DFT results

1. Ag (silver) (space group No. 225), shear plane (001), shear direction [100], remaining stresses zero: r2SCAN (remark: not checked against measurements) engineering shear strain γ_m corresponding to the stress maximum 10.5 %
2. amorphous In-Ga-Zn oxide (In:Ga:Zn = 1:3:2), Ga atom (bonded to 4 O at 1.82 to 1.86 Å), defect-free, quenched sample 3: LAK on r2SCAN geometries (remark: such values missed their lab check; a learned potential made the glass) ⁷¹Ga NMR quadrupolar coupling parameter C_Q -13.7 MHz
3. Zn and Zr co-doped wurtzite AlN (16.7% and 16.7% of cation sites, respectively), (0001) film, equibiaxial strain +1%, one SQS realization (Al32Zn8Zr8N48), single polarization domain: LDA (remark: not checked against measurements) elastic stiffness C11 303 GPa, elastic stiffness C12 141 GPa, elastic stiffness C13 127 GPa, elastic stiffness C33 231 GPa, elastic stiffness C44 94 GPa
4. Al/Ir-terminated IrAl(110) with adsorbed Ir(C2H4): r2SCAN+rVV10//rev-vdW-DF2 (remark: the same calculation in rev-vdW-DF2 missed its lab check) formation energy, ΔE_form, using solid Ir, CH4 gas and H2 gas as references 2.44 eV
5. clean (0001) facet of Ru, reaction [C2H5O]* + RuCp2 → C5H5* + [C2H5O]Ru(C5H5) (RuCp2 = bis(cyclopentadienyl)ruthenium) at a full inhibitor layer of ethanol (bound by EtOH → C2H5O* + ½ H2; 5.7 per nm²), less one molecule per cell,, 1.57 nm² slab cell, gas phase at 10 Pa: transition-state theory on rev-vdW-DF2//r2SCAN+rVV10 (remark: not checked against measurements; a lower path may exist; an inhibitor lifts off the surface, over an unknown barrier; from a constrained structure, not a true saddle; the separated products may be too high; with estimated vibrations) log10(r_net / s⁻¹) per site at 150 °C, competing reactions neglected -17.3, log10(r_net / s⁻¹) per site at 250 °C, competing reactions neglected -14.1, log10(r_net / s⁻¹) per site at 350 °C, competing reactions neglected -11.9
6. tetragonal P42/nmc ZrO2 with Ti substituting 6.25% of the cations, -1% biaxial strain relative to the polar phase's (111) plane, lowest-energy orientation for this phase, one Zr30Ti2O64 SQS cell: PBEsol (remark: the same calculation in r2SCAN+rVV10 missed its lab check) one third of the trace of the static dielectric tensor at fixed strain 61.3, clamped out-of-plane static dielectric constant, with the fourfold axis tilted about 55° from the normal 81.6, lowest eigenvalue of the clamped static dielectric tensor 20.3, middle principal static relative permittivity at fixed strain 53.2, maximum principal static dielectric constant, strain-clamped 110.4
7. gas-phase reaction ZnMe(CF3) → ZnMe + CF3: a collision-limit estimate on PBE0-D3(BJ) (remark: not checked against measurements) upper limit of log10 k∞ (k∞ in s⁻¹) at 200 °C -14.1, upper limit of log10 k∞ (k∞ in s⁻¹) at 300 °C -8.4, upper limit of log10 k∞ (k∞ in s⁻¹) at 400 °C -4.5
8. SiN(CH3)2 adsorbed on Mo(110): RPBE//rev-vdW-DF2 (remark: the same calculation in rev-vdW-DF2 missed its lab check) ΔE_f [CH4(g)/NH3(g)/SiH4(g)/H2(g) reference] 0.72 eV
9. gas-phase dissociative electron attachment e⁻ + GeMe3(OiPr) → GeMe2(OiPr)⁻ + CH3: ωB97M-V//ωB97X-D3(BJ) (remark: not checked against measurements) thermochemical onset at 0 K 1.80 eV
10. HfZrO4 (HZO) (space group No. 2), Ti interstitial defect, ordered phase of the alloy, optimal growth conditions for incorporation, Ti chemical potential -0.28 eV relative to its elemental reference: r2SCAN with HSE06 band edges (remark: a lower state may be missing; not checked against measurements) defect formation energy at the valence band maximum (q = +3) -8.22 eV, defect formation energy at the valence band maximum (q = +2) -5.16 eV, defect formation energy at the valence band maximum (q = +1) -1.21 eV, defect formation energy at the valence band maximum (q = 0) 3.37 eV, defect formation energy with E_F halfway between the VBM and CBM -0.15 eV
11. monoclinic hafnium oxide, O–Ti complex (O_i–Ti_Hf), charge +2, C1 symmetry, local vibrational mode: the only one: r2SCAN (remark: its lab check passed, but had no case like this; may lie within the host's longitudinal optical band) harmonic ¹⁶O → ¹⁸O isotope shift for the defect O atom -22.5 cm-1
12. polar orthorhombic (Pca21) ZrO2, (001) growth plane, +3% biaxial strain: G0W0@r2SCAN on r2SCAN+rVV10 geometries (remark: not checked against measurements) calculated energy band gap 5.76 eV
13. Zn–Te pair (neutral atoms, isolated), lowest-energy state found, with respect to the isolated atoms: scalar-relativistic r2SCAN (remark: not checked against measurements) interaction energy at a separation of 0.7 Å 735.4 eV, interaction energy at a separation of 0.8 Å 448.8 eV, interaction energy at a separation of 0.9 Å 272.5 eV, interaction energy at a separation of 1 Å 165.9 eV, interaction energy at a separation of 1.1 Å 102.6 eV, interaction energy at a separation of 1.2 Å 64.51 eV
14. bare TiN(100) surface, reaction W(CO)6 → W(CO)5* + CO* at a full inhibitor layer of butanethiol (bound by BuSH → C4H9S* + ½ H2; 5.6 per nm²), less one molecule per cell,, 1.78 nm² slab cell, gas phase at 10 Pa: transition-state theory on optB88-vdW//r2SCAN+rVV10 (remark: not checked against measurements; a structure isn't fully relaxed; an unconfirmed saddle; other bonds change too; the product can fall back, so it assumes a further step that takes 1 s; the reference layer relaxed to a lower form; with estimated vibrations) log10(r_net / s⁻¹) per site at 150 °C, competing reactions neglected -29.2, log10(r_net / s⁻¹) per site at 250 °C, competing reactions neglected -24.8, log10(r_net / s⁻¹) per site at 350 °C, competing reactions neglected -23.2
15. H segregated at the Σ3 (111)[1-10] symmetric tilt grain boundary in fcc Cu, interstitial site of lowest energy, 1 impurity atom per 0.66 nm²: r2SCAN (remark: this method missed its lab check) solute binding energy relative to an interstitial site in bulk Cu, negative if bound -0.01 eV
16. aniline adsorbed on α-cristobalite SiO2(101) with 4.9 F per nm², non-dissociative adsorption, θ = 0.61 nm⁻²: rev-vdW-DF2//r2SCAN+rVV10 (remark: not checked against measurements) ΔE_ads (negative means binding) -0.41 eV